Calculated properties

(10-10)-oriented hexagonal RuTa2N3 surface (space group P-62m), 4.4 Å slab; r²SCAN; density of states within about 0.2 eV of the Fermi energy 0.977 states/eV per atom
monoclinic Ga2Zn3Ag3 (space group C2/m); GGA-PBEsol (remark: without LO-TO splitting); highest optical phonon frequency at Γ 218 cm^-1
cubic ordered In0.875Al0.125 (space group Fm-3m), cadmium on the indium site (next to 12 In), 1 of 28 replaced; r²SCAN; a-axis lattice constant 9.276 Å; avg. dopant–NN distance (12 neighbors) 3.252 Å; relative change in volume per atom -0.803 %
tetragonal SnNi6Hf (space group P4/mmm), neutral antisite tin on the hafnium sublattice, supercell size: 32 atoms; r²SCAN; average outward movement of the atoms coordinating the defect site 0.003 Å; largest host-atom relaxation distance 0.029 Å
Au2Ni4Si7, thin film exposing the (001) face, approximately 8 Å thick, with Pt on the outermost Ni sites; DFT-LDA; calculated bandgap energy 0.00 eV
tetragonal MgRb2I4 (space group I4/mmm); GGA-PBEsol; ΔH_f -1.48 eV per atom
tetragonal ordered CaIn2.5Ga0.5 (space group I4/mmm), tin on the indium site (next to 4 Ca, 2 Ga and 6 In), 1 of 20 replaced; r²SCAN; energy of substitution 0.03 eV
CuTa2O6 (space group Imm2); GGA-PBEsol; largest atomic spin magnetic moment 0.577 μB
tetragonal Ga3AgAs2Se2 (space group P-4m2), mercury on the silver site, 1 of 4 replaced; DFT-LDA (remark: doubtful: it includes the strain energy of another functional's geometry); energy of substitution 0.25 eV
orthorhombic GaIn6PAs6 (space group Imm2), neutral vacancy on the arsenic sublattice (site 6 of 6), 28 atoms per supercell, pure elements as reference; HSE (remark: doubtful: it includes the strain energy of another functional's geometry); energy of formation 2.69 eV
monoclinic NbLaBa2O6 (space group C2/m); rSCAN; calculated maximum gap around the Fermi energy 3.532 eV; calculated HOMO-LUMO gap 3.532 eV
Ag5F4Br (space group I4/m); PET-MAD-S 1.6 (machine-learned potential); min. optical phonon freq. at Γ (imag. as negative) -41.14 cm^-1
rhombohedral Zn3Mg4 (space group R-3); DFT-LDA; density of states within about 0.4 eV of the Fermi energy 0.317 states/eV per atom
Mg3Zr4, (101) film, about 9 Å thick ({771} on the underlying cubic axes), with Li for the outermost Mg; r²SCAN; density of states within about 0.2 eV of the Fermi energy 0.996 states/eV per atom
rhombohedral AlAu2Ca (space group R-3m); SG4; calculated bandgap energy 0.00 eV
Pt6CuSb (space group P4/mmm), Rh substituting for Pt (next to 4 Cu and 8 Pt), 1 in 24; r²SCAN; energy of substitution 0.26 eV